Computed values

| crystal | system | method | remark | result |
|---|---|---|---|---|
| bulk ZnTe (F-43m) in which 3.12% of the tellurium sites are occupied by nitrogen (impurity density 5.6×10²⁰ cm⁻³) | periodic array of neutral dopants, at the undoped r2SCAN+rVV10 lattice, no spin-orbit coupling | LAK on r²SCAN geometries | not checked against measurements | hole–dopant coupling strength (RMS matrix element × cell volume, Δk = 0.52 Å⁻¹, 0.21 eV from the VBM) 67 eV Å³ |
| V-doped 2H-MoTe2 (P63/mmc) with 3.12% of Mo sites substituted (4.1×10²⁰ cm⁻³) | bulk layered crystal, periodic array of neutral dopants, at the undoped r2SCAN+rVV10 lattice, no spin-orbit coupling | LAK on r²SCAN+rVV10 geometries | not checked against measurements | hole–dopant coupling strength (RMS matrix element × cell volume, Δk = 0.89 Å⁻¹, 0.13 eV from the VBM) 62 eV Å³ |
| HfS2 (P-3m1) with 1.04% of the S sites occupied by N (3.1×10²⁰ cm⁻³) | bulk layered crystal, periodic array of neutral dopants, at the undoped r2SCAN+rVV10 lattice, no spin-orbit coupling | TASK on r²SCAN+rVV10 geometries | not checked against measurements | hole–dopant coupling strength (RMS matrix element × cell volume, Δk = 0.50 Å⁻¹, 0.02 eV from the VBM) 18 eV Å³ |
| bulk AlSb (F-43m) in which 3.12% of the antimony sites are occupied by carbon (impurity density 5.4×10²⁰ cm⁻³) | periodic array of neutral dopants, at the undoped r2SCAN+rVV10 lattice, no spin-orbit coupling | r2SCAN | not checked against measurements | hole–dopant coupling strength (RMS matrix element × cell volume, Δk = 0.51 Å⁻¹, 0.21 eV from the VBM) 100 eV Å³ |
| SiGe (F-43m) with Zn on 6.25% of the Si sites (1.5×10²¹ cm⁻³) | ordered alloy, periodic array of neutral dopants, at the undoped r2SCAN lattice, no spin-orbit coupling | HSE06 on r²SCAN geometries | not checked against measurements | hole–dopant coupling strength (RMS matrix element × cell volume, Δk = 0.80 Å⁻¹, 0.36 eV from the VBM) 190 eV Å³ |
| F-43m phase of AlSb with Mg-for-Al substitution at 6.25% of the Al positions (doping level 1.1×10²¹ cm⁻³) | periodic array of neutral dopants, at the undoped r2SCAN+rVV10 lattice, no spin-orbit coupling | r2SCAN | not checked against measurements | hole–dopant coupling strength (RMS matrix element × cell volume, Δk = 0.72 Å⁻¹, 0.22 eV from the VBM) 79 eV Å³ |
| F-43m phase of BAs with Zn-for-B substitution at 6.25% of the B positions (doping level 2.3×10²¹ cm⁻³) | periodic array of neutral dopants, at the undoped r2SCAN lattice, no spin-orbit coupling | TASK on r²SCAN geometries | not checked against measurements | hole–dopant coupling strength (RMS matrix element × cell volume, Δk = 0.93 Å⁻¹, 0.52 eV from the VBM) 140 eV Å³ |
| Mg-substituted InAlP2 (P-4m2, 12.5% of the Al sublattice, dopant concentration 1.4×10²¹ cm⁻³) | ordered alloy, periodic array of neutral dopants, at the undoped r2SCAN lattice, no spin-orbit coupling | LAK on r²SCAN geometries | not checked against measurements | hole–dopant coupling strength (RMS matrix element × cell volume, Δk = 0.78 Å⁻¹, 0.21 eV from the VBM) 37 eV Å³ |
| F-43m phase of GaP with Si-for-P substitution at 6.25% of the P positions (doping level 1.5×10²¹ cm⁻³) | periodic array of neutral dopants, at the undoped r2SCAN lattice, no spin-orbit coupling | HSE06 on r²SCAN geometries | not checked against measurements | hole–dopant coupling strength (RMS matrix element × cell volume, Δk = 0.81 Å⁻¹, 0.29 eV from the VBM) 130 eV Å³ |
| C-doped 2H-MoS2 (P63/mmc) with 2.08% of S sites substituted (7.7×10²⁰ cm⁻³) | bulk layered crystal, periodic array of neutral dopants, at the undoped r2SCAN+rVV10 lattice, no spin-orbit coupling | HSE06 on r²SCAN+rVV10 geometries | not checked against measurements | hole–dopant coupling strength (RMS matrix element × cell volume, Δk = 0.66 Å⁻¹, 0.62 eV from the VBM) 120 eV Å³ |
| Tl-doped 3C-SiC (F-43m, 7.6×10²⁰ cm⁻³, 1.56% of C sites substituted) | periodic array of neutral dopants, at the undoped r2SCAN lattice, no spin-orbit coupling | TASK on r²SCAN geometries | not checked against measurements | hole–dopant coupling strength (RMS matrix element × cell volume, Δk = 0.62 Å⁻¹, 0.14 eV from the VBM) 25 eV Å³ |
| F-43m phase of ZnTe with Cu-for-Zn substitution at 6.25% of the Zn positions (doping level 1.1×10²¹ cm⁻³) | periodic array of neutral dopants, at the undoped r2SCAN+rVV10 lattice, no spin-orbit coupling | r2SCAN | not checked against measurements | hole–dopant coupling strength (RMS matrix element × cell volume, Δk = 0.73 Å⁻¹, 0.23 eV from the VBM) 120 eV Å³ |
| crystalline germanium (Fd-3m) doped to 1.4×10²¹ cm⁻³ with substitutional magnesium (3.12 atomic percent) | periodic array of neutral dopants, at the undoped r2SCAN lattice, no spin-orbit coupling, conduction band edge taken at L | TASK on r²SCAN geometries | not checked against measurements | hole–dopant coupling strength (RMS matrix element × cell volume, Δk = 0.78 Å⁻¹, 0.40 eV from the VBM) 190 eV Å³ |